DFT results

Compound & Case & Method & Remark & Intrinsic E$_c$ from the steepest slope of the path (forward) [MV/cm] & Intrinsic coercive field for backward switching, from the steepest slope of the energy path [MV/cm] \\
\hline
polar orthorhombic (Pca21) ZrO$_2$ with Ti on 6.25% of the cation sites & (111) film, +3% biaxial strain, Zr$_{30}$Ti$_2$O$_{64}$ SQS cell, homogeneous polarization switching via Pbcm with O crossing the cation planes & r2SCAN+rVV10 & this method missed its lab check; the polar phase is strongly distorted; real films switch at far lower fields & 13.5 & 14.5 \\
polar orthorhombic (Pca21) HfO2 with Zr on 75% of the cation sites, with the dopants filling adjacent cation planes in turn, normal to the polar phase's c axis & stress-free, Zr24Hf8O64 cell, uniform polarization reversal with oxygen crossing the cation planes, through Pbcm & r2SCAN+rVV10 & this method missed its lab check; real films switch at far lower fields & 14.6 & 14.6 \\
charge-compensated La/Ga co-doped polar orthorhombic Hf$_{0.5}$Zr$_{0.5}$O$_2$ (Pca2_1) with La on 3.12% and Ga on 3.12% of cation sites and vacancies on 1.56% of O sites & cell relaxed to zero stress, single Hf$_{15}$Zr$_{15}$LaGaO$_{63}$ SQS, all units switched together via the tetragonal structure & r2SCAN+rVV10 & this method missed its lab check; the tetragonal structure is distorted; real films switch at far lower fields & 18.1 & 10.4 \\
boron-doped wurtzite GaN (20.8% of cation sites) & 0 GPa, one Ga$_{38}$B$_{10}$N$_{48}$ quasirandom supercell, spatially uniform +P to −P switching through P6_3/mmc & PBEsol & the same calculation in r2SCAN+rVV10 missed its lab check; real films switch at far lower fields & 38.6 & 37.2 \\
polar orthorhombic (Pca21) HfO2 with Y on 12.5% of the cation sites and F on 6.25% of the anion sites & stress-free, one quasi-random Hf28Y4O60F4 cell, uniform polarization reversal with oxygen crossing the cation planes, through Pbcm & r2SCAN+rVV10 & this method missed its lab check; real films switch at far lower fields & 18.1 & 17.0 \\
vacancy-compensated Ba-doped Pca2₁ HfO$_2$, Ba on 3.12% of cation sites and vacancies on 1.56% of O sites & (001) film, +3% biaxial strain, Hf$_{31}$BaO$_{63}$ SQS cell, homogeneous polarization switching via Pbcm with O crossing the cation planes & PBEsol & the same calculation in r2SCAN+rVV10 missed its lab check; real films switch at far lower fields & 17.2 & 16.7 \\
polar orthorhombic (Pca21) ZrO2 with La on 6.25% of the cation sites, Ti on 3.12% of the cation sites and compensating vacancies on 1.56% of the O sites & stress-free, one quasi-random Zr29La2TiO63 cell, uniform polarization reversal with the polar and spacer layers swapping roles & r2SCAN & the same calculation in r2SCAN+rVV10 missed its lab check; real films switch at far lower fields & 6.8 & 7.3 \\
polar orthorhombic (Pca21) Hf0.5Zr0.5O2 with Sm on 6.25% of the cation sites and compensating vacancies on 1.56% of the O sites & stress-free, one quasi-random Hf15Zr15Sm2O63 cell, uniform polarization reversal with oxygen crossing the cation planes, through Pbcm & r2SCAN & the same calculation in r2SCAN+rVV10 missed its lab check; real films switch at far lower fields & 17.6 & 16.8 \\
boron-doped wurtzite AlN (4.17% of cation sites) & uniform switching path through layered-hexagonal, (0001) film, ε$_{biax}$ = -1%, one quasirandom Al$_{46}$B$_2$N$_{48}$ cell & LDA & the same calculation in r2SCAN+rVV10 missed its lab check; real films switch at far lower fields & 40.9 & 41.0 \\
vacancy-compensated Y-doped Pca2₁ HfO$_2$, Y on 6.25% of cation sites and vacancies on 1.56% of O sites & stress-free, single Hf$_{30}$Y$_2$O$_{63}$ special quasirandom structure, collective polarization reversal through the Pbcm intermediate with oxygen crossing the cation planes & PBEsol & the same calculation in r2SCAN+rVV10 missed its lab check; real films switch at far lower fields & 19.0 & 18.4 \\
gadolinium-doped wurtzite Al$_{0.83}$Sc$_{0.17}$N (4.17% of cation sites) & 0 GPa, one Al$_{38}$Sc$_8$Gd$_2$N$_{48}$ quasirandom supercell, spatially uniform +P to −P switching through P6_3/mmc & r2SCAN+rVV10 & this method missed its lab check; real films switch at far lower fields & 22.2 & 22.2 \\
polar Pca2₁ Hf$_{0.5}$Zr$_{0.5}$O$_2$ with cation-site fractions of 12.5% Y and 12.5% Nb & zero stress, single Hf$_{12}$Zr$_{12}$Y$_4$Nb$_4$O$_{64}$ SQS cell, homogeneous polarization switching with polar and spacer layers interchanged & r2SCAN+rVV10 & this method missed its lab check; another path to the same state is lower; real films switch at far lower fields & 11.8 & 12.8 \\
wurtzite GaN with Gd on 41.7% of the cation sites & stress-free, one quasi-random Ga28Gd20N48 cell, uniform polarization reversal through the layered hexagonal structure & r2SCAN+rVV10 & this method missed its lab check; real films switch at far lower fields & 28.5 & 27.5 \\
polar orthorhombic (Pca21) ZrO2 with uncompensated vacancies on 1.56% of the O sites & stress-free, Zr32O63 cell, uniform polarization reversal through the tetragonal structure & LDA & the same calculation in r2SCAN+rVV10 missed its lab check; real films switch at far lower fields & 11.0 & 11.0 \\
polar orthorhombic (Pca21) ZrO2 with Ba on 3.12% of the cation sites and compensating vacancies on 1.56% of the O sites & (111) film at +2% biaxial strain, one quasi-random Zr31BaO63 cell, uniform polarization reversal with the polar and spacer layers swapping roles & r2SCAN & the same calculation in r2SCAN+rVV10 missed its lab check; real films switch at far lower fields & 6.6 & 6.3 \\
polar orthorhombic (Pca21) HfO2 with Al on 6.25% of the cation sites, compensating vacancies on 1.56% of the O sites and uncompensated vacancies on 1.56% of the O sites & stress-free, one quasi-random Hf30Al2O62 cell, uniform polarization reversal with oxygen crossing the cation planes, through Pbcm & r2SCAN & the same calculation in r2SCAN+rVV10 missed its lab check; real films switch at far lower fields & 18.7 & 16.6 \\